Computed values

Si(001)–SiO2 interface model 3, Si atom (bonded to 3 Si at 2.35 to 2.39 Å; 3.7 Å from the defect's centre; 8.9 Å into the Si from the interface) at a Si vacancy (charge -2; 8.8 Å into the Si from the interface) in a stack; r2SCAN ΔSCF on HSE06 geometries (remark: atoms' shifts narrowly missed their lab check; one small model of the interface; the carrier is trapped on other atoms nearby; the frozen core made Si's shifts 12% too large in test molecules; not converged with the cell's size); Si 2p binding energy minus its mean over interior atoms of the silicon without the defect: -1.34 eV
4H-silicon carbide (P63mc), complex of a Cl-for-C substitution and a N-for-C substitution, 4H polytype, charge +2, on the C site with 4 Si at 1.88 to 1.90 Å, atom: Si with 1 N at 1.78 Å, 2 C at 1.89 Å and 1 Si at 2.33 Å, 1.8 Å from the defect; PBEsol ΔSCF on r2SCAN geometries (remark: such values missed their lab check; the frozen core may make Si's shifts 10 to 20% too large); Si 2p XPS chemical shift vs. the equivalent site in the defect-free crystal: 0.45 eV; Si 2p core-level shift with respect to the site-averaged pristine bulk value: 0.43 eV
nitrided SiO2 on the polar faces of 4H-SiC, Si atom (bonded to 2 O at 1.64 to 1.68 Å, 1 N at 1.76 Å and 1 C at 1.92 Å; 1.8 Å from the defect's centre; 2.2 Å into the amorphous SiO2 from the interface at the Si face (0001) of 4H-SiC) at an O vacancy (charge +2; 2.0 Å into the amorphous SiO2 from the interface at the Si face (0001) of 4H-SiC) in a stack; HSE06 ΔSCF (remark: atoms' shifts narrowly missed their lab check; one small model of the interface; atoms move off their sites; the frozen core made Si's shifts 12% too large in test molecules); defect-induced shift in the Si 2p binding energy of the same atom: -0.08 eV
diamond cubic silicon, complex of Zn at a substitutional site and H at an interstitial site, charge -1, atom: Si with 1 Zn at 2.31 Å and 3 Si at 2.33 to 2.34 Å, 2.3 Å from the defect; HSE06 ΔSCF on r2SCAN geometries (remark: such values missed their lab check; one k-point can split like atoms by about 0.3 eV; the frozen core may make Si's shifts 10 to 20% too large); E_B(Si 2p) − E_B(Si 2p, perfect crystal): -1.00 eV